Computed values

Q: What does r2SCAN+rVV10 give for LuAlO3 (space group P63/mmc)?
A: The calculated lowest direct band-gap energy E_dir is 4.498 eV.

Task: estimate the GW (G₀W₀@PBEsol) result for ordered W0.5Mo0.5O2 (space group P-6m2) (-0.5% uniaxial strain along [1-100]).
Answer: calculated lowest direct band-gap energy E_dir 2.067 eV

Task: estimate the r2SCAN result for Mg5ZnTe6 (space group P31m) (on the lattice of ZnCd5Te6).
Answer: calculated lowest direct band-gap energy E_dir 2.642 eV

Task: estimate the vdW-DF-cx result for rhombohedral perovskite RbGeI3 (+3% biaxial strain in the (10-10) plane, other dimensions held) (remark: doubtful: the k-mesh, or the interpolation on it, may be too coarse).
Answer: calculated lowest direct band-gap energy E_dir 0.798 eV